Calculated properties

With PBEsol, we obtain for LaZn3Ge (I4mm) a Debye temperature from elastic constants of 337.3 K.
Calculations on Cs<sub>3</sub>AgBr<sub>4</sub> (Pm-3m) with PET-OMAD-S (machine-learned potential) yield a Debye temperature from elastic constants of 118.4 K.
Calculations on K<sub>2</sub>AlGaTe<sub>4</sub> (I-42m) with BEEF-vdW yield a Debye temperature from elastic constants of 170.8 K.
Calculations on Zn<sub>2</sub>Mg<sub>2</sub>SeTe<sub>3</sub> (R3m) with PBEsol yield a Debye temperature from elastic constants of 208.6 K.